* substitutional S on the Si site with added H near the Si3N4/Si(001) interface, at a depth of 3.3 Å in the Si from interface 1: hybrid DFT (HSE06) (remark: one site in one model; shallow levels aren't counted; includes a wider rearrangement of the stack) stable charge with the Fermi level at the VBM of Si 1 e, stable charge with the Fermi level at the CBM of Si -1 e